First-principles data

formula & space group & theory & remark & E − E(P3m1) [meV atom⁻¹] \\
\hline
SiC & P63/mmc & GFN1-xTB (tight binding) & - & 855.9 \\
wurtzite SiGe & - & revPBE & doubtful: it includes the strain energy of another functional's geometry & 8.95 \\